According to PBEsol, the band of the O-H stretch of hydrogen-bonded OH bonded to two Al and Hf (the higher in wavenumber of 2 such; one mode per cell) at the reacting site after the step O-HfCl3* + H2O → O-HfCl2(OH)* + HCl (earlier: HfCl4 binds at O-H and loses Cl as HCl) on hydroxylated α-Al<sub>2</sub>O<sub>3</sub>(0001) (15.3 bridging OH/nm²) (lateral cell size 1.4 nm²) (remark: such values missed their lab check in r2SCAN+rVV10; the product may have lower forms) has a harmonic wavenumber of 3231 cm-1.

At the DD-r2SCAN level, interstitial Co in wurtzite GaN (P63mc) (net spin 3 μB at charge +2 and 2 μB at charge +1) (remark: such values missed their lab check) shows a vertical emission energy if radiative (electron capture at charge +2) of 1.73 eV, a vertical photoionization energy (electron release from charge +1) of 2.98 eV, a vertical emission energy if radiative (hole capture at charge +1) of 0.71 eV and a vertical photoionization energy (hole release from charge +2) of 1.97 eV.

At the r2SCAN ΔSCF on r2SCAN+rVV10 geometries level, an F atom (bonded to Cl; accepting an H bond from N; one of 3 alike) of intact adsorbed ClF3 on amorphous Si<sub>3</sub>N<sub>4</sub> with areal densities of 4.3 × 10¹⁴ NH<sub>2</sub>/cm² and 4.3 × 10¹⁴ NH/cm² (surface coverage 0.86 nm⁻²) (remark: not checked against measurements; one small patch, and a learned potential made the glass; the surface is metastable, as it has a lower form; at best metastable, as a reacted form is lower; less sure, as electrons probably drifted into a level that the hole pulls down) shows a core-level F 1s binding-energy shift (relative to F bonded to Cl in gaseous ClF3, 1.71 Å from its heavy neighbour) of -4.13 eV and a final-state (screening) part of the F 1s shift (relative to F bonded to Cl in gaseous ClF3, 1.71 Å from its heavy neighbour) of -2.06 eV.

At the ωB97M-V//ωB97X-D3(BJ) level, the gas-phase dissociation MeCpH⁺ → C6H7⁺ (SMILES [CH2]C1=CC=CC1) + H (parent molecule: 1-methylcyclopentadiene) (remark: not checked against measurements) shows a dissociation energy at 0 K of 2.53 eV.